DFT results

Q: What does RPBE//rev-vdW-DF2 give for adsorbed CH2CH2OH on Ru(0001) bearing 1.3 preadsorbed 1,5-cyclooctadiene (cod) molecules per nm² (1.59 nm² cell, cod: 1,5-cyclooctadiene) (remark: the same calculation in rev-vdW-DF2 missed its lab check on clean surfaces)?
A: The ΔE_f (vs. CH4(g), H2O(g), H2(g)) is 2.78 eV.

Q: What does HSE06 give for V_In near the interface of coherently strained In0.5Ga0.5As on InP(001) (2.2 Å into the In0.5Ga0.5As from interface 1, at a site bonded to 4 As, Fermi level at the VBM of In0.5Ga0.5As, against tetragonal In) (remark: one site in one model; a broken-symmetry spin state; a hybrid's energy for a metal is a doubtful reference; not checked against measurements)?
A: The E_f (q = -1) is 3.93 eV.

Task: estimate the r²SCAN+rVV10//rev-vdW-DF2 result for CH2CNCH2 on the Al/Cu-terminated η2-CuAl(001) surface, with a the longest and b the shortest cell axis (remark: the same calculation in rev-vdW-DF2 missed its lab check).
Answer: ΔE_f (vs. CH4(g), NH3(g), H2(g)) 3.60 eV

Q: What does rev-vdW-DF2 give for Al(acac)Cl adsorbed on Al-terminated NiAl(100) (acac: acetylacetonate) (remark: this method missed its lab check)?
A: The formation energy w.r.t. Al(s) + CH4(g) + H2O(g) + HCl(g) + H2(g) is -0.62 eV.

Q: What does r2SCAN give for the F dopant at the O site of amorphous In-Zn-O with cation ratio In:Zn = 1:5 (fourfold oxygen site, Zn–O bonds of 1.93, 1.99, 2.04 and 2.07 Å before substitution, ε_F at the CBM, ½F2 and ½O2 as references) (remark: a learned potential made the glass; not checked against measurements; one site in one model)?
A: The E_f (q = +1) is -1.98 eV.

Q: What does HSE06 give for O interstitial near the amorphous Al2O3/amorphous InGaZn4O7 interface (4.4 Å into the amorphous Al2O3 from interface 1, bonded to 3 Al at charge +2, bonded to 4 Al at charge -2, Fermi level at the VBM of amorphous InGaZn4O7, against O2 molecules) (remark: one site in one model; the defect moves or rebonds away from this site; not checked against measurements)?
A: The E_f (q = 0) is 0.87 eV.

Task: estimate the RPBE//rev-vdW-DF2 result for NH2NH adsorbed on (111)-oriented iridium after prior adsorption of 1.9 C₅H₅ groups per nm² (surface cell area 1.61 nm²) (remark: the same calculation in rev-vdW-DF2 missed its lab check on clean surfaces; the layer has a lower arrangement that the search missed).
Answer: formation energy relative to NH3(g) and H2(g) 1.97 eV

Q: What does RPBE//rev-vdW-DF2 give for HCO adsorbed on CH2CHCHCH2-precovered Mo(110) with 1.8 CH2CHCHCH2 per nm² (surface cell area 1.12 nm²) (remark: the same calculation in rev-vdW-DF2 missed its lab check on clean surfaces; the layer has a lower arrangement that the search missed)?
A: The ΔE_f (vs. CH4(g), H2O(g), H2(g)) is 0.97 eV and the adsorption energy penalty vs. the clean surface (positive = weaker binding) is 0.01 eV.

Q: What does HISS give for interstitial O near the SiO2/Si(111) interface (2.5 Å into the Si from interface 2, bonded to 2 Si at charge 0, Fermi level at the VBM of Si, against O2 molecules) (remark: one site in one model; not checked against measurements)?
A: The E_f (q = 0) is -3.06 eV.

Q: What does rev-vdW-DF2 give for AlClI adsorbed on Al/Cu-terminated θ-CuAl2 (101) slab (remark: this method missed its lab check)?
A: The ΔE_form (ref. Al(s), HCl(g), HI(g), H2(g)) is -3.04 eV.

Task: estimate the optB88-vdW//rev-vdW-DF2 result for Hf(HCl)(NH)Cl adsorbed on Hf/N-terminated HfN(100) (remark: the same calculation in rev-vdW-DF2 missed its lab check).
Answer: ΔE_form (ref. Hf(s), HCl(g), NH3(g), H2(g)) -4.03 eV

Q: What does r²SCAN+rVV10//rev-vdW-DF2 give for Ni(CH3NC(CH3)NCH2) adsorbed on Ni/Si-terminated NiSi(010) (axes b < a < c) (remark: the same calculation in rev-vdW-DF2 missed its lab check)?
A: The ΔE_form (ref. Ni(s), CH4(g), NH3(g), H2(g)) is 2.20 eV.

Task: estimate the rev-vdW-DF2 result for the CCC adsorbate on the Al/Ru-terminated RuAl(110) facet (remark: this method missed its lab check).
Answer: formation energy relative to CH4(g) and H2(g) 4.77 eV

Q: What does HSE06 give for an N vacancy near the interface of amorphous Al2O3 on amorphous Si3N4 (4.1 Å into the amorphous Si3N4 from interface 2, at a site bonded to 2 Si, Fermi level at the VBM of amorphous Si3N4, against N2 molecules) (remark: one site in one model; its rebonding leaves an atom further out short of a bond; not converged with the cell's size; not checked against measurements)?
A: The E_f (q = +3) is -0.95 eV.

Task: estimate the HISS result for interstitial-type H defect near the interface of an orthorhombic HfO2(100) layer on non-crystalline SiO2 (6.1 Å into the orthorhombic HfO2 from interface 2, bonded to 1 O at charge +1, bonded to 2 Hf at charge -1, Fermi level at the VBM of orthorhombic HfO2, against H2 molecules) (remark: one site in one model; the H stays a proton, with its electrons on the stack's own atoms; not checked against measurements).
Answer: E_f (q = 0) 2.97 eV

Task: estimate the HISS result for interstitial H near the interface of amorphous La2O3 on amorphous HfO2 (0.7 Å into the amorphous La2O3 from interface 1, bonded to 1 O at charge +1, bonded to 1 Hf + 2 La at charge -1, Fermi level at the VBM of amorphous La2O3, against H2 molecules) (remark: one site in one model; its depth differs with its charge; not checked against measurements).
Answer: E_f (q = +1) -2.84 eV

Task: estimate the HSE06 result for H interstitial adjacent to the Ga-terminated GaAs(001)/HfO2 interface (4.4 Å into the amorphous HfO2 from interface 2, the lower cation-terminated (001) face of GaAs against HfO2, bonded to 1 O at charge +1, bonded to 2 Hf at charge -1, Fermi level at the VBM of GaAs, against H2 molecules) (remark: one site in one model; not checked against measurements).
Answer: E_f (q = -1) 1.54 eV

Q: What does r²SCAN+rVV10//rev-vdW-DF2 give for atomic C adsorbed on Si-terminated tetragonal WSi2(112) precovered with 12.1 O per nm² (1.24 nm² cell) (remark: the same calculation in rev-vdW-DF2 missed its lab check on clean surfaces; the surface itself rearranges; the layer rearranges into a higher form than its reference, and a lower one may exist; may include a further rebuilding of the surface)?
A: The formation energy relative to CH4(g) and H2(g) is 2.46 eV and the adsorption energy penalty vs. the clean surface (positive = weaker binding) is 0.10 eV.

Q: What does r²SCAN+rVV10//rev-vdW-DF2 give for Al(N(CH3)2)I adsorbed on Al-terminated D023-ZrAl3(110) (remark: the same calculation in rev-vdW-DF2 missed its lab check)?
A: The formation energy w.r.t. Al(s) + CH4(g) + NH3(g) + HI(g) + H2(g) is -1.31 eV.

Q: What does r²SCAN+rVV10//rev-vdW-DF2 give for the CH3N(CH3)CH2CHN(CH3)CH3 adsorbate on the Co/Si-terminated CoSi2(110) facet (remark: the same calculation in rev-vdW-DF2 missed its lab check)?
A: The ΔE_f (vs. CH4(g), NH3(g), H2(g)) is 4.67 eV.

Q: What does HSE06 give for interstitial N2 in a-InGaZnO with In:Ga:Zn = 3:1:2 (next to a void, where at charge 0 it settles as molecular N2, both N atoms lacking metal bonds, Fermi level at the bottom of the conduction band, N2 gas as the reference state) (remark: a learned potential made the glass; not checked against measurements; without dispersion; one site in one model)?
A: The E_f (q = 0) is 0.15 eV.

Q: What does HISS give for interstitial H near the interface of Al2SiO5 on GaN(0001) (3.9 Å into the GaN from interface 1, the Ga face, (0001), of GaN against Al2SiO5, bonded to 1 N at charge +1, bonded to 3 Ga at charge -1, Fermi level at the VBM of GaN, against H2 molecules) (remark: one site in one model; the H stays a proton, with its electrons on the stack's own atoms; not checked against measurements)?
A: The E_f (q = 0) is 2.84 eV.

Q: What does HSE06 give for the N dopant at the O site of amorphous Ga-Zn-O with cation ratio Ga:Zn = 1:2 (O site originally coordinated by two Ga (1.89, 1.95 Å) and two Zn (2.09, 2.15 Å), Fermi level at the CBM, relative to ½N2 and ½O2) (remark: a learned potential made the glass; not checked against measurements, and a related check on crystals missed; a single hole may be bound too weakly; one site in one model; may include the glass's own relaxation)?
A: The E_f (q = 0) is 4.29 eV.

Task: estimate the HISS result for O interstitial near the amorphous ZrO2/amorphous Al2O3 interface (1.5 Å into the amorphous Al2O3 from interface 1, bonded to 1 Al + 3 Zr at charge +2, bonded to 3 Al + 1 Zr at charge -2, Fermi level at the VBM of amorphous ZrO2, against O2 molecules) (remark: one site in one model; includes a wider rearrangement of the stack; not converged with the cell's size; not checked against measurements).
Answer: E_f (q = -2) 4.63 eV

Q: What does r2SCAN give for a silicon vacancy (V_Si) in the vicinity of the Si(001)-HfO2 interface (4.6 Å into the Si from interface 2, the lower (001) face of Si against HfO2, at a site bonded to 4 Si, Fermi level at the VBM of Si, against Si) (remark: one site in one model; the defect moves or rebonds away from this site; not converged with the cell's size; not checked against measurements)?
A: The E_f (q = -2) is 4.80 eV.

Task: estimate the HISS result for interstitial O near SiO2-covered polar faces of GaN (0.2 Å into the GaN from interface 1, the Ga face, (0001), of GaN against SiO2, bonded to 4 Ga at charge +2, bonded to 3 Ga at charge -2, Fermi level at the VBM of GaN, against O2 molecules) (remark: one site in one model; not converged with the cell's size; its depth differs with its charge; not checked against measurements).
Answer: E_f (q = -1) 2.78 eV and E_f (q = -2) 6.01 eV

Q: What does r²SCAN+rVV10//rev-vdW-DF2 give for NbCp adsorbed on Si-terminated NbSi2(10-12) precovered with 15.6 Si per nm² (surface cell area 1.53 nm²) (remark: the same calculation in rev-vdW-DF2 missed its lab check on clean surfaces; the layer is metastable)?
A: The formation energy relative to Nb(s), CH4(g) and H2(g) is 3.98 eV and the adsorption energy penalty vs. the clean surface (positive = weaker binding) is 0.27 eV.

Task: estimate the HSE06 result for interstitial fluorine in amorphous indium zinc oxide (In:Zn = 2:1) (site where it relaxes to a fluoride ion in charge state -1, d(F–Zn) = 2.07, 2.49 Å, d(F–In) = 2.12 Å, E_F = E_CBM, μ_F = ½E(F2)) (remark: a learned potential made the glass; not checked against measurements; one site in one model; includes a lasting rearrangement of the glass).
Answer: E_f (q = -1) -3.08 eV

Q: What does r2SCAN give for the amorphous Al2O3/bixbyite In2O3(001) interface with one nearby Al atom replaced by In (5.7 Å into the amorphous Al2O3 from interface 1, at a site bonded to 6 O, Fermi level at the VBM of bixbyite In2O3, against tetragonal In and fcc Al) (remark: one site in one model; not checked against measurements)?
A: The E_f (q = 0) is 5.06 eV.

Q: What does HSE06 (relaxed in HSE06) give for interstitial hydrogen in amorphous indium tin oxide (In:Sn = 5:1) (site average, E_F at the conduction-band edge, referenced to ½H2) (remark: a learned potential made the glass; not checked against measurements; some of its traps are shallow in r2SCAN, and may ionise in a larger cell)?
A: The E_f (q = -1) is 1.00 eV.

Q: What does r2SCAN give for the N-for-C substitution in the near-interface region of SiO2 on polar-oriented 4H-SiC (1.5 Å into the 4H-SiC from interface 1, the Si face, (0001), of 4H-SiC against SiO2, at a site bonded to 4 Si, Fermi level at the VBM of 4H-SiC, against N2 molecules and graphite) (remark: one site in one model; not checked against measurements)?
A: The E_f (q = +1) is -2.15 eV.

Q: What does rev-vdW-DF2 give for SiH3SiH2 adsorbed on Ni-terminated δ-Ni2Si(100) (axes b < a < c) precovered with 2.9 PF3 per nm² (surface cell area 1.05 nm²) (remark: this method missed its lab check on clean surfaces; the layer rearranges into a higher form than its reference, and a lower one may exist)?
A: The formation energy relative to SiH4(g) and H2(g) is -2.47 eV.